DFT results

HSE06 predicts that O 1s in M-Nb2O5 has an electron binding energy with the valence band edge Ev taken as zero of 527.03 eV. HSE06 with spin–orbit coupling gives electrons as charge carriers in wurtzite CdTe a 300 K Seebeck coefficient when doped to 1e+18 carriers per cubic centimeter of -206 μV/K and a 300 K Seebeck coefficient when doped to 1e+19 carriers per cubic centimeter of -67 μV/K. r²SCAN with spin–orbit coupling predicts that p-type transport in BaAuTeF (P4/nmm) (remark: The undoped crystal's own electrons and holes change the coefficient by 10 μV/K or more up to 10¹⁸ per cm³ at 900 K, and the second set's often at heavier doping and lower temperature too. Those values hang on the gap, and on giving electrons and holes the same relaxation time. r2SCAN usually makes a gap too narrow. HSE06 gives these bands a gap of 1.33 eV) has a 600 K Seebeck coefficient when doped to 1e+18 carriers per cubic centimeter of 596 μV/K, a 600 K Seebeck coefficient when doped to 1e+19 carriers per cubic centimeter of 399 μV/K, a 600 K Seebeck coefficient when doped to 1e+20 carriers per cubic centimeter of 210 μV/K and a 600 K Seebeck coefficient when doped to 1e+21 carriers per cubic centimeter of 72 μV/K. r2SCAN gives LiSmEu2O4 (Pnma) (at 600 K) a cubic force at classical thermal amplitudes (% of harmonic) of 26, a percentage contribution of four-phonon processes to the scattering of heat-carrying phonons of 13 and a coherences' conductivity κC as a percentage of total lattice thermal conductivity of 26.